Compound  Symmetry  Method  Remark  Total magnetic moment per atom [μB per atom]
PbCu15Zn8AlSi7Te32  P1  HSEsol  -  0.00
Sc$_{8}$InSe$_{6}$S$_{6}$  C2/m, no. 12  r²SCAN  -  0.00
Y$_{2}$Hf$_{2}$CuTe$_{2}$  I4/mmm, no. 139  r²SCAN  -  0.00
Nd3YAl4O12  R-3c  HSE  4f moments left out  0.00